Computed values

Task: estimate the r²SCAN result for MgSc₂In (C2/m).
Answer: density of states within about 0.4 eV of the Fermi energy 0.782 states/eV per atom, isotropic shear modulus μ (Hill approximation) 41.81 GPa, polycrystalline Young's modulus (Hill) 102.7 GPa, ν (Hill average) 0.229, polycrystalline P-wave velocity 5.295 km/s and polycrystalline transverse sound velocity 3.141 km/s

Task: estimate the WC result for a nanosheet of HfPbS₂Te₂.
Answer: density of states within about 0.4 eV of the Fermi energy 0.531 states/eV per atom

Task: estimate the PBEsol result for Sr2In3 (Fdd2).
Answer: density of states within about 0.4 eV of the Fermi energy 0.566 states/eV per atom

Q: What does PBEsol give for tungsten-site tantalum (site 1 of 2) in W₃O₈ (P2/c) (doped with 16.7% tantalum) (remark: doubtful: the average over energy may be far from the value at the Fermi level itself, and can even change the other way)?
A: The density of states within about 0.4 eV of the Fermi energy is 0.355 states/eV per atom.

Task: estimate the r²SCAN+SOC result for platinum-site gold in TiCo₂Pt (P4/mmm) (doped with 25% gold).
Answer: density of states within about 0.4 eV of the Fermi energy 0.499 states/eV per atom, net spin magnetic moment per cell 6.477 Bohr magnetons, largest local spin magnetic moment μ_spin 1.326 Bohr magnetons and highest atom-resolved orbital moment mL in absolute value 0.063 Bohr magnetons

Task: estimate the HSE12s result for chromium-site lead (4-fold site) in Cr₂₃C₆ (Fm3̄m) (1-in-23 replacement) (remark: doubtful: the cell isn't fully relaxed).
Answer: density of states within about 0.4 eV of the Fermi energy 0.561 states/eV per atom

Task: estimate the PBEsol result for zinc-site tin (4-fold site) in La₂ScZn₃Ga₄ (C222) (1-in-9 replacement).
Answer: density of states within about 0.4 eV of the Fermi energy 0.462 states/eV per atom

Q: What does HSE12 give for a neutral missing yttrium atom (site 3 of 3) in Y₅S₇ (C2/m) (calculated in a cell of 36 atoms)?
A: The density of states within about 0.4 eV of the Fermi energy is 0.000 states/eV per atom.

Task: estimate the r²SCAN result for a neutral missing strontium atom (8-fold site) in Sr₅Ga₂Sn (Fmmm) (calculated in a cell of 32 atoms).
Answer: density of states within about 0.4 eV of the Fermi energy 0.670 states/eV per atom

Q: What does OFR2 give for germanium-site antimony (next to 2 Ni and 1 Pt) in Zr₂PtNiGe₄ (Pm) (1-in-16 replacement)?
A: The density of states within about 0.4 eV of the Fermi energy is 0.510 states/eV per atom.

Task: estimate the LDA result for Ba₂As (Pnma).
Answer: density of states within about 0.4 eV of the Fermi energy 0.832 states/eV per atom

Q: What does BLYP give for indium-site zinc (site 1 of 3) in RhIn₆ (P4/mmm) (doped with 8.33% zinc)?
A: The density of states within about 0.4 eV of the Fermi energy is 0.396 states/eV per atom.

Task: estimate the HISS result for Sc₄FeRh₃ (I4/mmm).
Answer: density of states within about 0.4 eV of the Fermi energy 0.295 states/eV per atom

Q: What does LDA give for a neutral As-on-Ga antisite (site 5 of 5) in Ga5Al3N6As2 (P3m1) (48-atom cell)?
A: The density of states within about 0.4 eV of the Fermi energy is 0.091 states/eV per atom.

Q: What does PBEsol give for Y₂Al₃ (Cmcm)?
A: The density of states within about 0.4 eV of the Fermi energy is 0.657 states/eV per atom.

Task: estimate the HSE06 result for a neutral missing calcium atom (4-fold site) in Ca₅Sn₃H (Fmmm) (calculated in a cell of 36 atoms).
Answer: density of states within about 0.4 eV of the Fermi energy 0.406 states/eV per atom